{"compound": "bare (110)-oriented copper surface", "system": "ordered monolayer of the thiol C12H26S (R-SH → RS* + ½ H2, R = dodecyl), 4.46 molecules per nm², 2 per cell", "method": "rev-vdW-DF2", "remark": "without the metal adatoms that real thiolates bind", "gauche defect count of the molecular tails [per cell]": 0, "number of adsorbate–surface bonds averaged over the molecules [per molecule]": 2, "mean d(S_mol–Cu_surf) [Å]": 2.27}
{"compound": "bare rutile TiO2(110)", "system": "ordered monolayer of the thiol C10H5F17S (R-SH → RS* + H*, R = 1H,1H,2H,2H-perfluorodecyl, H* on a surface anion), 2.09 molecules per nm², 2 per cell", "method": "rev-vdW-DF2", "remark": "sensitive to the slab's thickness", "gauche defect count of the molecular tails [per cell]": 0, "number of adsorbate–surface bonds averaged over the molecules [per molecule]": 1, "mean d(S_mol–Ti_surf) [Å]": 2.37}
{"compound": "bare Ru(10-10)", "system": "ordered monolayer of the carboxylic acid C13H26O2 (R-COOH → RCOO* + ½ H2, R = dodecyl), 4.36 molecules per nm², 1 per cell", "method": "rev-vdW-DF2", "gauche defect count of the molecular tails [per cell]": 0, "number of adsorbate–surface bonds averaged over the molecules [per molecule]": 2, "mean d(O_mol–Ru_surf) [Å]": 2.06}
{"compound": "adsorbate-free GaN(10-10)", "system": "ordered monolayer of the phosphonic acid C12H27O3P (R-PO(OH)2 → RPO3H* + H*, R = dodecyl, H* on a surface anion), 2.43 molecules per nm², 2 per cell", "method": "rev-vdW-DF2", "remark": "protons moved, so the layer isn't quite the equation's product", "gauche defect count of the molecular tails [per cell]": 1, "number of adsorbate–surface bonds averaged over the molecules [per molecule]": 2, "mean d(O_mol–Ga_surf) [Å]": 1.86}